| Compound | Space group | Case | Functional | Remark | Result | expt. |
|---|---|---|---|---|---|---|
| NaTaTe2 | P21/m | - | r2SCAN+rVV10 | - | energy relative to the most stable decomposition products 30 meV per atom; cohesive energy 4.26 eV per atom | - |
| Ag3InSb2S6 | R3 | - | r2SCAN+rVV10 | - | shear modulus G 9 GPa; E 26 GPa | - |
| IrAsSe | Pmn21, No. 31 | - | G0W0 with spin-orbit coupling | - | calculated E_gap 1.04 eV | - |
| LiScHfZrS6 | C2, No. 5 | - | r2SCAN+rVV10 | - | bulk modulus K 43 GPa | - |
| MnPd4In | P2/m, No. 10 | - | r²SCAN | - | calculated E_gap 0.00 eV | - |
| Sr2NdCu2O7 | I4/mmm, No. 139 | - | r²SCAN | - | mass density 6.39 g/cc; DOS at E_F 0.165 per eV per atom | - |
| ZnGa2O4 spinel | - | - | r²SCAN | - | V/N 10.3 Å³ per atom | - |
| Zr3Ge2AsSeS2 | P-4m2 | - | r²SCAN | - | formation energy per atom -1.27 eV per atom | - |
| CsSc2Zr14Ga4Si10Sb2 | Cmmm, No. 65 | - | r²SCAN | - | V/N 19.8 Å³ per atom | - |
| Ga2S3 | P-31m, No. 162 | - | HSE06 | - | calculated smallest direct gap 2.34 eV | Ga2S3 (Cc): band gap = 3.2 eV |
| Ru5Os3PdPt | R-3m, No. 166 | - | HSE06+D3 | - | calculated E_gap 0.00 eV | - |
| YSi3 | P-6m2, No. 187 | - | r2SCAN+rVV10 | - | shear modulus G 44 GPa; E 113 GPa | - |
| RuRhAs2 | Pmc21, No. 26 | - | HSE06 | - | formation energy per atom -0.62 eV per atom | - |
| Hf2PdN | P4/nmm, No. 129 | - | r²SCAN | - | net magnetization 0.00 μB/atom | - |
| PdInTe4 | P-1, No. 2 | - | r2SCAN+rVV10 | - | formation energy per atom -0.29 eV per atom | - |
| Cs2Cu3O4 | C2/m, No. 12 | - | r2SCAN+U+rVV10 | the magnetic order is undecided | net magnetization 0.11 μB/atom | - |
| Co3Ni3GeP2 | P-62m | - | LDA | - | V/N 10.7 Å³ per atom | - |
| ordered GeTe0.25Se0.75 | R3m, No. 160 | - | r2SCAN+rVV10 | - | mass density 5.56 g/cc; energy relative to the most stable decomposition products 66 meV per atom; cohesive energy 3.48 eV per atom | - |
| La8GaAl7O24 | Pm-3m, No. 221 | (2 1 1) slab | r²SCAN | - | E_surf 1.94 J m⁻² | - |
| YScZn2P2O2 | R3m | interstitial H | r2SCAN, against HSE06's band edges | - | donor ionization energy 1.53 eV; acceptor level above the VBM 0.22 eV; trap depth of the deepest defect level, relative to the nearest band edge 0.22 eV; formation energy of interstitial H⁺ with the Fermi level at the valence band maximum 1.00 eV | - |
| Pd3Pb3Bi4 | P4/m, No. 83 | (0 0 1) slab | r²SCAN | - | E_surf 0.50 J m⁻² | - |
| CaInN | P4/nmm, No. 129 | wavelength: 633, thickness: 10 | r²SCAN | - | minimum plasma energy over polarizations 1.30 eV; intermediate-to-maximum principal plasma frequency ratio 1; reflectance (633 nm) 43 %; localised surface plasmon Q factor (−ε_1/ε_2) for 633 nm light 0.00; CIELAB lightness 67; CIE a* 0.00 | - |
| H2BPO5 | P1, No. 1 | - | r2SCAN+D4 | - | shear modulus G 31 GPa; E 71 GPa | - |
| InSbO4 | I41md | - | r2SCAN+rVV10 | - | bulk modulus K 193 GPa | - |